{"formula": "rhombohedral CrFeIr4Ge2", "sg": "R-3m", "xc": "PW91", "remark": "doubtful: it includes the strain energy of another functional's geometry", "energy of formation [eV/atom]": 0.02}
{"formula": "rhombohedral lithium metathioborate", "sg": "R3m", "case": "P = 8 GPa", "xc": "PBE", "mean electron mass [m_e]": 0.44}
{"formula": "platinum(IV) selenide", "case": "atomically thin sheet, cell parameters taken from ZrSe2", "xc": "PW91", "lowest optical phonon at the zone centre (negative if imaginary) [cm⁻¹]": 165.1}
{"formula": "cubic tungsten(IV) telluride", "sg": "Pa-3", "xc": "LDA", "density of states within about 0.4 eV of the Fermi level [states/eV per atom]": 1.347}